| formula | space group | theory | DOS(E_F) [per eV per atom] |
|---|---|---|---|
| ordered Ba₀.₅Ca₀.₅Sb₂ | No. 6 | r²SCAN+rVV10 | 0.054 |
| Eu2PI | R-3m | r²SCAN+rVV10 | 0.41 |
| Fe₄MnVSi₂ | No. 166 | r2SCAN | 0.33 |
| Mo₂Nb₃Ta₄ | No. 2 | r2SCAN | 1.02 |